Computed values

intermetallic Hf3Mn2Al (P4/mmm, No. 123); r²SCAN; total DOS at the Fermi energy calculated with SOC: 0.50 per eV per atom; E_coh with spin-orbit coupling: 4.85 eV/atom